Computed values

With MACE-MPA-0 (machine-learned potential), we obtain for BaZrAl4Si4 [P2/m] an arithmetic mean of the Voigt and Reuss shear moduli of 34.92 GPa, a VRH Young's modulus of 89.92 GPa, a highest Γ-point phonon frequency of the simulation cell of 375.7 cm-1, a Poisson's ratio νH in the Hill approximation of 0.287, a longitudinal wave speed cL in a polycrystal of 5.727 km s⁻¹ and a transverse sound velocity vt of the polycrystalline aggregate of 3.128 km s⁻¹. With PET-MAD-S 1.6 (machine-learned potential), we obtain for SnGe2N4 [Pm, No. 6] an arithmetic mean of the Voigt and Reuss shear moduli of 58.39 GPa, a VRH Young's modulus of 151.6 GPa, a Poisson's ratio νH in the Hill approximation of 0.298, a Vickers hardness (empirical model) of 8.818 GPa, a longitudinal wave speed cL in a polycrystal of 6.041 km s⁻¹ and a transverse sound velocity vt of the polycrystalline aggregate of 3.242 km s⁻¹. With GGA-PBEsol, we obtain for chalcopyrite CdGeAs2 an arithmetic mean of the Voigt and Reuss shear moduli of 28.99 GPa, a VRH Young's modulus of 75.23 GPa, an elastic modulus C11 of 90.23 GPa, an elastic modulus C12 of 48.64 GPa, an elastic modulus C13 of 49.47 GPa and an elastic modulus C33 of 81.86 GPa. In the lab, it shows a shear modulus of 28 GPa, a Young's modulus of 74 GPa, a C11 of 94.5 GPa (tetragonal, single crystal, 298 K), a C12 of 59.6 GPa (tetragonal, single crystal, 298 K), a C13 of 59.7 GPa (tetragonal, single crystal, 298 K) and a C33 of 83.4 GPa (tetragonal, single crystal, 298 K). With PET-OMat-S (machine-learned potential), we obtain for Na2AgCu3Cl6 [P31m, No. 157] an arithmetic mean of the Voigt and Reuss shear moduli of 6.81 GPa, a VRH Young's modulus of 19.06 GPa, a highest Γ-point phonon frequency of the simulation cell of 238.4 cm-1 and a mixing energy relative to AgCuCl2 and NaCuCl2 in the P3m1 structure of -5.133 meV per atom. With PET-OMAD-S (machine-learned potential), we obtain for YScInN3 [P3m1, No. 156] an arithmetic mean of the Voigt and Reuss shear moduli of 98.06 GPa, a VRH Young's modulus of 248.2 GPa, an elastic modulus C11 of 335.3 GPa, an elastic modulus C12 of 109.4 GPa, an elastic modulus C13 of 93.33 GPa and an elastic modulus C33 of 324.9 GPa. Calculations on In2AlGaP3As [Cm] with MACE-MPA-0 (machine-learned potential) yield an arithmetic mean of the Voigt and Reuss shear moduli of 34.23 GPa, a VRH Young's modulus of 89.13 GPa, a mixing energy relative to In2Ga2P3As and In2Al2P3As in the Cmm2 structure of 1.004 meV per atom, a Poisson's ratio νH in the Hill approximation of 0.302, a Vickers hardness (empirical model) of 5.169 GPa and a longitudinal wave speed cL in a polycrystal of 5.341 km s⁻¹. Calculations on Mg2Al3InS8 [R-3m] with PET-OMAD-S (machine-learned potential) yield an arithmetic mean of the Voigt and Reuss shear moduli of 30.02 GPa, a VRH Young's modulus of 79.73 GPa, a highest Γ-point phonon frequency of the simulation cell of 396.8 cm-1 and a mixing energy relative to MgIn2S4 and MgAl2S4 in the Fd-3m structure of 10.24 meV per atom. Calculations on WMoSi4 [C2/m, No. 12] with SevenNet-0 (machine-learned potential) yield an arithmetic mean of the Voigt and Reuss shear moduli of 58.10 GPa and a VRH Young's modulus of 159.8 GPa. With MACE-MPA-0 (machine-learned potential), we obtain for ReCoSi2 [P21, No. 4] an arithmetic mean of the Voigt and Reuss shear moduli of 120.1 GPa and a VRH Young's modulus of 307.7 GPa. Calculations on Hf3TaWC5 [Imm2, No. 44] with PET-MAD-S 1.6 (machine-learned potential) yield an arithmetic mean of the Voigt and Reuss shear moduli of 158.8 GPa, a VRH Young's modulus of 394.6 GPa, a highest Γ-point phonon frequency of the simulation cell of 647.6 cm-1 and a mixing energy relative to Ta4WC5 and Hf4WC5 in the Immm structure of -6.887 meV per atom. Calculations on Mg2Cd3ZnTe6 [C222, No. 21] with GGA-PBE yield an arithmetic mean of the Voigt and Reuss shear moduli of 14.06 GPa, a VRH Young's modulus of 37.33 GPa and a Poisson's ratio νH in the Hill approximation of 0.328. With r2SCAN meta-GGA, we obtain for ScBi2FeO6 [R3, No. 146] (remark: not the ground state) an arithmetic mean of the Voigt and Reuss shear moduli of 38.72 GPa, a VRH Young's modulus of 102.5 GPa, an elastic modulus C11 of 202.7 GPa, an elastic modulus C12 of 107.4 GPa, an elastic modulus C13 of 39.58 GPa and an elastic modulus C33 of 134.8 GPa. Calculations on SnSiO4 [P21, No. 4] with SevenNet-0+D3(BJ) (machine-learned potential) (remark: doubtful: it relaxed to a cell whose proportions differ from the given one's by over 8%) yield an arithmetic mean of the Voigt and Reuss shear moduli of 21.90 GPa, a VRH Young's modulus of 51.33 GPa, a highest Γ-point phonon frequency of the simulation cell of 1061 cm-1, a Poisson's ratio νH in the Hill approximation of 0.172, a longitudinal wave speed cL in a polycrystal of 3.695 km s⁻¹ and a transverse sound velocity vt of the polycrystalline aggregate of 2.326 km s⁻¹. With PET-OMAD-S (machine-learned potential), we obtain for Ti8V2C3N3 [P3m1, No. 156] an arithmetic mean of the Voigt and Reuss shear moduli of 65.82 GPa, a VRH Young's modulus of 177.0 GPa, an elastic modulus C11 of 324.8 GPa, an elastic modulus C12 of 162.5 GPa, an elastic modulus C13 of 102.1 GPa and an elastic modulus C33 of 328.0 GPa. Calculations on CuAu-ordered AlGaAs2 [P-4m2] with GGA-PBE yield an arithmetic mean of the Voigt and Reuss shear moduli of 40.18 GPa, a VRH Young's modulus of 99.78 GPa, a mixing energy relative to AlAs and GaAs in the F-43m structure of 3.466 meV per atom, a Poisson's ratio νH in the Hill approximation of 0.241, a longitudinal wave speed cL in a polycrystal of 5.219 km s⁻¹ and a transverse sound velocity vt of the polycrystalline aggregate of 3.047 km s⁻¹. With GFN1-xTB (tight binding), we obtain for In3As2P [Cmc21, No. 36] an arithmetic mean of the Voigt and Reuss shear moduli of 16.80 GPa, a VRH Young's modulus of 45.95 GPa, a Poisson's ratio νH in the Hill approximation of 0.368, a Vickers hardness (empirical model) of 2.537 GPa, a longitudinal wave speed cL in a polycrystal of 3.897 km s⁻¹ and a transverse sound velocity vt of the polycrystalline aggregate of 1.783 km s⁻¹.